At the DFT (r2SCAN) level, Ba₂TiPbO₆ (space group Amm2) (remark: doubtful) shows a directionally averaged hole effective mass (harmonic mean) of 0.819 m_0.

According to DFT (r2SCAN), Sr₂OCl₂ (space group Cmmm) (remark: doubtful) has a directionally averaged hole effective mass (harmonic mean) of 2.258 m_0.

According to DFT-PBEsol, Ga₇AlP₈ (space group P-4m2) ((001) in-plane biaxial strain of -1.2%) has a directionally averaged hole effective mass (harmonic mean) of 0.227 m_0, a strain energy Es of 2.583 meV atom⁻¹ and a mean in-plane stress (negative in compression) of -1.740 GPa.

At the DFT-PBE level, Ga₃PAs₂ (space group P3m1) (under +2.25% shear between [0001] and [1-100]) shows a directionally averaged hole effective mass (harmonic mean) of 0.090 m_0, a strain energy Es of 1.389 meV atom⁻¹ and a shear stress of 0.863 GPa.

According to revPBE, HfTi3O8 (space group Pmmm) has a directionally averaged hole effective mass (harmonic mean) of 2.345 m_0.

At the DFT-PBEsol level, ZrSiC₂ (space group P6₃mc) shows a directionally averaged hole effective mass (harmonic mean) of 0.737 m_0.

According to PBE+D3(BJ), Mo₄S₅Se₃ (space group P3m1) ((0001) in-plane biaxial strain of +2.4%) (remark: doubtful: the gap is so narrow that the bands may be inverted) has a directionally averaged hole effective mass (harmonic mean) of 0.753 m_0.

According to DFT (r2SCAN), Cd₅PbS₆ (space group Cm) (lattice parameters set to Cd₅HgS₆ values) has a directionally averaged hole effective mass (harmonic mean) of 1.416 m_0.